Simulation summary

When Cu2CdSiSe3S in Cm is calculated with r²SCAN, the Si a-axis RMS displacement at 298 K is 0.090 Å, the b-axis RMS displacement of Si at 298 K is 0.090 Å, the rms vibrational amplitude of silicon in the c direction at 298 K is 0.088 Å, the Se a-axis RMS displacement at 298 K is 0.103 Å, the b-axis RMS displacement of Se at 298 K is 0.098 Å and the rms vibrational amplitude of selenium in the c direction at 298 K is 0.104 Å.
We ran HSE06 + SOC on holes in YInO₃ (yttrium indium oxide) in P6₃cm and found that its maximum PF/τ at 600 K is 46 ×10¹⁰ W/(m K² s) and its maximum PF/τ at 900 K is 51 ×10¹⁰ W/(m K² s).
When ScCu on GaN(0001) is calculated with r²SCAN, the interface energy is -1.14 J m-2.
We ran r²SCAN on Y3Al in Pm-3m and found that its electron population outside the atomic regions per formula unit is 0.08.